Calculated properties

[HSE06] BaPbLu4O8 [Amm2, orthorhombic] (remark: doubtful: the cell and its end members may not have kept one structure): energy of mixing from BaLu2O4 and PbLu2O4 in the Cmcm structure = 0.338 meV/atom